DFT results

compound  case  theory  remark  ¹³C Fermi contact term a [MHz]  axial component b of the carbon-13 hyperfine tensor (A∥ = a + 2b) [MHz]
4H-silicon carbide  Au_i center, 4H polytype, charge 0, spin 1/2, about C1 symmetry, nucleus: C with 4 Si at 1.79 to 1.90 Å, 1.79 Å from the atom with the most spin  r2SCAN on HSE06 geometries  this charge is never the stable one; in a test radical the isotropic part was over 25% off the all-electron value  34.0  5.02
diamond (carbon)  Cr_C center, charge -1, spin 1/2, about D2d symmetry, nucleus: C with 4 C at 1.52 to 1.54 Å, 5.05 Å from the atom with the most spin, mean of 4 alike  r2SCAN on HSE06 geometries  in a test radical the isotropic part was over 25% off the all-electron value  1.84  0.14